{"compound": "FeNiZnSn(110)", "space_group": "P4mm, No. 99", "system": "t_film = 4.3 Å", "method": "WC", "net spin moment [μB/atom]": 0.67}
{"compound": "Ti2MoAl", "space_group": "Fm-3m", "system": "(110) surface, 6.7 Å film", "method": "PBEsol", "work function φ [eV]": 4.55}
{"compound": "hübnerite (manganese tungstate)", "system": "Nb_W center, sublattice concentration 1/4", "method": "PBEsol+U", "total spin magnetic moment of the cell [Bohr magnetons]": 19, "largest local magnetic moment (spin contribution) [Bohr magnetons]": 4.459}
{"compound": "EuY2Se4", "space_group": "I-42d", "system": "Cd substituting for Y, 1 in 8", "method": "PET-OMat-S (machine-learned potential)", "substitution energy E_sub [eV]": 3.30}